compound & system & functional & remark & ¹¹⁵In quadrupolar coupling constant C_Q [MHz] & EFG asymmetry parameter η \\
\hline
amorphous InGaZnO$_{4}$ generated with a cooling rate of 3 K/ps & In atom (with a share of the trapped electrons; neighbours O at 2.15, 2.21, 2.22, 2.28 and 2.59 Å; nearest metal In at 2.96 Å; 1.9 Å from the defect) at an O vacancy (charge 0; the missing O was bonded to 2 In and 1 Zn; nearest metals In at 1.8 Å, In at 1.9 Å, Zn at 2.0 Å, Ga at 3.0 Å and Zn at 3.4 Å) & HSE06 on r2SCAN geometries & such values missed their lab check, which had only other elements; a learned potential made the glass & 289 & 0.03 \\